First-principles data

Ca<sub>2</sub>SiCO<sub>6</sub> (space group R32)
functional: DFT (LDA)
remark: doubtful: it includes the strain energy of another functional's geometry
E<sub>form</sub>: -2.73 eV atom⁻¹

RuMo<sub>7</sub> (space group P2/m)
functional: DFT-PBE
average Ru-site bond length (8 nearest neighbors): 2.722 angstrom

ordered AlP<sub>0.75</sub>As<sub>0.25</sub> (space group Amm2)
functional: PBE+D2
remark: doubtful: it includes the strain energy of another functional's geometry
E<sub>form</sub>: -0.58 eV atom⁻¹

NiRu<sub>3</sub>Al<sub>3</sub> (space group Cm)
functional: DFT-PBEsol
average Ru-site bond length (14 nearest neighbors): 2.756 angstrom

ZrVS<sub>4</sub> (space group P-6m2), -0.5% biaxial strain in the (0001) plane
functional: PBE+D3(BJ)
total magnetic moment per atom: 0.13 μB per atom

CrMoN<sub>2</sub> (space group P6<sub>3</sub>/mmc), +2.4% biaxial strain in the (0001) plane
functional: DFT-PBEsol
average DOS within approximately ±0.2 eV of the Fermi level: 0.647 states/eV per atom
elastic strain energy: 20.96 meV atom⁻¹
mean biaxial stress (tension positive): 15.53 GPa

Nd<sub>5</sub>Mn<sub>2</sub>Rh<sub>3</sub> (space group I2<sub>1</sub>3)
functional: DFT-PBE
mean atomic volume: 24.1 Å³ per atom

RuNiSi<sub>2</sub> (space group P2<sub>1</sub>)
functional: DFT-PBE
mass density: 7.257 g/cm3
mean NN distance: 2.389 angstrom
length of lattice vector a: 4.610 angstrom
length of lattice vector b: 4.650 angstrom
unit-cell parameter c: 4.610 angstrom
∠(a, c) of the conventional cell: 90.05 °

InGaAlSb<sub>3</sub> (space group P1), P1 order with 56% unlike pairs
functional: DFT-PBEsol
mass density: 5.194 g/cm3
mean NN distance: 2.688 angstrom
length of lattice vector a: 8.860 angstrom
length of lattice vector b: 9.901 angstrom
unit-cell parameter c: 9.908 angstrom

TaZr2NbO8 (space group P-4m2)
functional: LAK
remark: doubtful
average DOS within approximately ±0.4 eV of the Fermi level: 0.521 states/eV per atom

ordered Na<sub>0.5</sub>Li<sub>0.5</sub>C (space group C2)
functional: PW91
m<sub>e</sub>*: 0.95 m_e

zinc-blende Si<sub>0.5</sub>Ge<sub>0.5</sub>
functional: MACE-MPA-0 (machine-learned potential)
mean atomic volume: 21.7 Å³ per atom

Hf<sub>3</sub>NbN<sub>4</sub> (space group P4/mmm)
functional: DFT-PBE
average DOS within approximately ±0.2 eV of the Fermi level: 0.343 states/eV per atom

AsI<sub>3</sub> (arsenic triiodide), freestanding sheet
functional: DFT-PBEsol
electron affinity χ: 3.90 eV

ZrTiN2 (space group P2/m), -1.2% uniaxial strain along [001]
functional: DFT (r2SCAN)
mean atomic volume: 10.8 Å³ per atom

Nb<sub>2</sub>GeC (niobium germanium carbide) (space group P3m1)
functional: DFT-PBE
mean atomic volume: 17.4 Å³ per atom